MGGAC predicts that BeZn4S4Te (R3m) (-2.4% uniaxial strain along [11-20]) has a calculated bandgap of 1.09 eV.
DFT (PBEsol) gives Ge2O3 (P2_1/c) a V/N of 10.9 A^3/atom.
DFT (PBEsol) predicts that Cd3STeSe (Cm) has an avg. distance from Te to its 4 NNs of 2.770 angstrom and an avg. distance from Se to its 4 NNs of 2.630 angstrom.
PET-OMAD-S (machine-learned potential) gives InGaAl2N4 (R3m) (-2.4% biaxial strain in the (0001) plane) a V/N of 11.5 A^3/atom.
DFT (PBEsol) predicts that Cd4As5P3 (P2) has a CBM effective mass of 0.23 m_e.
DFT (PBEsol) gives HfPtZn (P-62m) an enthalpy of formation of -0.81 eV per atom.
DFT (PBEsol) gives Cs4Ca2Te3S (Cm) (+4.5% shear strain between [001] and [010]) an elastic strain energy of 0.733 meV per atom and a shearing stress of 0.174 GPa.
r2SCAN meta-GGA gives TiCu3 (I4/mmm) (on the lattice of TiAl3) a net magnetization of 0.22 μB per atom.
DFT (PBEsol) gives Ca2La4CoNi3 (Cm) (-2% biaxial strain in the (001) plane) a calculated bandgap of 0.00 eV.
SevenNet-l3i5 (machine-learned potential) predicts that CaCuSb (P4/nmm) has a frequency of the highest optical mode at Γ in the computed cell of 165.9 cm^-1.
DFT (PBEsol) gives Y2AlInO6 (Cm) (-3% biaxial strain in the (100) plane, other dimensions held) an elastic strain energy of 29.75 meV per atom and an average in-plane stress (tensile positive) of -13.41 GPa.
HSE06+D3(BJ) predicts that AuNO2F6 (P2/m) (at 0.5 GPa) (remark: without LO-TO splitting) has a maximum zone-center phonon frequency (no LO-TO splitting) of 2522 cm^-1.
mTASK gives Mg2BeBN3 (P6_3/mmc) a CBM effective mass of 0.35 m_e.
r2SCAN meta-GGA predicts that Ba2NiCd (R3m) has a calculated bandgap of 0.00 eV.
PBEsol+SOC gives FeCo3Al2 (P4/mmm) a net magnetization of 0.85 μB per atom.
HSE06 hybrid DFT predicts that WPd3Cu2 (P4/mmm) has a calculated bandgap of 0.00 eV.
BLYP gives Ag3AsSe4 (P-43m) (-0.8% biaxial strain in the (111) plane) a calculated bandgap of 0.00 eV.
DFT (PBEsol) gives LuWO4 (P2/c) (at 5 GPa) (remark: without LO-TO splitting) a maximum zone-center phonon frequency (no LO-TO splitting) of 845 cm^-1.
DFT-LDA predicts that K2NiBr5 (I4mm) has a calculated bandgap of 0.00 eV.
DFT (PBEsol) gives Cu2CdGeSSe3 (Cm) (at 3 GPa) a lowest zone-center optical phonon frequency (negative if imaginary) of 39.46 cm^-1.
vdW-DF predicts that Cd4HgSeTe4 (I-4m2) (remark: without LO-TO splitting) has a maximum zone-center phonon frequency (no LO-TO splitting) of 163 cm^-1.
DFT (PBEsol) predicts that Sb3Se2 (R-3m) has a lowest zone-center optical phonon frequency (negative if imaginary) of 43.86 cm^-1.
PET-OMAD-S (machine-learned potential) gives Ti2RuZn (P4/mmm) (-1% uniaxial strain along [001]) (remark: without LO-TO splitting) a maximum zone-center phonon frequency (no LO-TO splitting) of 296 cm^-1.
DFT (PBEsol) gives wurtzite-derived Zn2PN3 (-2% uniaxial strain along [100]) an elastic strain energy of 3.590 meV per atom and a σ_uniaxial (tensile > 0) of -5.534 GPa.